When ScF3 (Pm-3m) (uniaxial strain ∥ [110]: -3%) is calculated with MACE-MPA-0 (machine-learned potential), the strain energy is 3.252 meV/atom and the σ (uniaxial, tension positive) is -2.006 GPa.
We ran r²SCAN on In5GaAs2Sb4 (Pm) (uniaxial strain ∥ [010]: -0.5%) and found that its strain energy is 0.130 meV/atom and its σ (uniaxial, tension positive) is -0.356 GPa.
We ran r²SCAN on 10H-ZnS (shear strain of +2.25% between the [11-20] and [1-100] directions) and found that its strain energy is 1.042 meV/atom and its shear stress component is 0.773 GPa.
We ran GGA-PBEsol on ordered GaSc0.5Al1.5N2P (Cm) (+1% (001) biaxial strain) and found that its strain energy is 1.758 meV/atom and its average in-plane stress (σ_xx + σ_yy)/2 (tensile > 0) is 2.025 GPa.
We ran PET-OMat-S (machine-learned potential) on Cd3Zn4SSe6 (Cm) (uniaxial strain ∥ [010]: +0.75%) and found that its strain energy is 0.273 meV/atom and its σ (uniaxial, tension positive) is 0.443 GPa.
We ran r2SCAN+D3(BJ) on HfTi2Te6 (P-31m) (+2.4% equibiaxial strain in (0001), other strain components zero) and found that its strain energy is 10.12 meV/atom and its average in-plane stress (σ_xx + σ_yy)/2 (tensile > 0) is 2.383 GPa.
We ran r²SCAN on ordered Cd0.4Mg0.6S0.6Se0.4 (Imm2) (+1.6% equibiaxial strain in (010), other strain components zero) and found that its strain energy is 4.606 meV/atom and its average in-plane stress (σ_xx + σ_yy)/2 (tensile > 0) is 1.931 GPa.
When Li4NCl (R-3m) (-1.5% (10-10) biaxial strain) is calculated with optB88-vdW, the strain energy is 1.678 meV/atom and the average in-plane stress (σ_xx + σ_yy)/2 (tensile > 0) is -1.457 GPa.
We ran SOGGA11 on ordered Cd0.6Hg0.4S0.6Te0.4 (I-4m2) (uniaxial strain ∥ [001]: +1.2%) and found that its strain energy is 0.282 meV/atom and its σ (uniaxial, tension positive) is 0.336 GPa.
When RuPtP (F-43m) (-1% (110) biaxial strain) is calculated with PET-OMAD-S (machine-learned potential), the strain energy is 2.914 meV/atom and the average in-plane stress (σ_xx + σ_yy)/2 (tensile > 0) is -3.366 GPa.
When InGaP2 (P3m1) (-4.5% biaxial strain in the (0001) plane, other dimensions held) is calculated with GFN1-xTB (tight binding), the strain energy is 56.21 meV/atom and the average in-plane stress (σ_xx + σ_yy)/2 (tensile > 0) is -9.166 GPa.
We ran rVV10 on C12H16Cl2AuN4O2 (P-1) (+1.6% equibiaxial strain in (001), other strain components zero) and found that its strain energy is 0.507 meV/atom and its average in-plane stress (σ_xx + σ_yy)/2 (tensile > 0) is 0.447 GPa.
We ran WC on SrCF (C2/m) (-3% biaxial strain in the (001) plane) and found that its strain energy is 10.88 meV/atom and its average in-plane stress (σ_xx + σ_yy)/2 (tensile > 0) is -3.499 GPa.
When zinc-blende InN (shear strain of +2.25% between the [110] and [001] directions) is calculated with GFN1-xTB (tight binding), the strain energy is 0.839 meV/atom and the shear stress component is 0.805 GPa.
When phi-AgIn2 (I4/mcm) (+1% uniaxial strain along [110]) is calculated with HSE06 (remark: doubtful: the k-mesh, or the interpolation on it, may be too coarse), the strain energy is -0.027 meV/atom and the σ (uniaxial, tension positive) is -0.186 GPa.
When a 2D sheet of CdBr2 (in-plane uniaxial ε = -1%, ⊥ shortest lattice translation) is calculated with LDA, the strain energy is 0.391 meV/atom and the σ_2D (uniaxial, tensile positive) is -0.284 N/m.
We ran Stillinger-Weber (force field) on Hg7Se5Te2 (R3m) (-0.75% biaxial strain in the (0001) plane) and found that its strain energy is 0.789 meV/atom and its average in-plane stress (σ_xx + σ_yy)/2 (tensile > 0) is -0.568 GPa.
When Ni2PdSn2 (P3m1) (+1.5% equibiaxial strain in (0001), other strain components zero) is calculated with MACE-MPA-0 (machine-learned potential), the strain energy is 6.975 meV/atom and the average in-plane stress (σ_xx + σ_yy)/2 (tensile > 0) is 4.238 GPa.
We ran r²SCAN on ordered Cd0.6Hg0.4S0.2Se0.8 (R3m) (+2% strain along [0001], no Poisson relaxation) and found that its strain energy is 2.607 meV/atom and its σ (uniaxial, tension positive) is 1.624 GPa.
When Ag2Al2S3Te (C2) (+0.8% uniaxial strain along [001]) is calculated with MS-PBEl, the strain energy is 0.241 meV/atom and the σ (uniaxial, tension positive) is 0.282 GPa.
When Sc4SiGeO10 (I-4m2) (+3% shear strain between [110] and [001]) is calculated with GGA-PBEsol, the strain energy is 2.987 meV/atom and the shear stress component is 2.505 GPa.
When wurtzite AlAs (P63mc) (+2% uniaxial strain along [0001]) is calculated with PET-MAD-S 1.6 (machine-learned potential), the strain energy is 3.716 meV/atom and the σ (uniaxial, tension positive) is 2.635 GPa.
When HfPd4Al3 (R-3m) (-3% biaxial strain in the (0001) plane, other dimensions held) is calculated with PET-OMAD-S (machine-learned potential), the strain energy is 32.36 meV/atom and the average in-plane stress (σ_xx + σ_yy)/2 (tensile > 0) is -12.40 GPa.
When TaPb2 (Fddd) (+3% strain along [010], no Poisson relaxation) is calculated with PET-OMat-S (machine-learned potential), the strain energy is 10.51 meV/atom and the σ (uniaxial, tension positive) is 4.310 GPa.